{"compound": "tetragonal CaCrNiAs2", "space_group": "I-4m2", "system": "W substituting for Cr, on 1 of 5 sublattice sites", "method": "GGA-PBEsol", "energy of substitution [eV]": 0.86}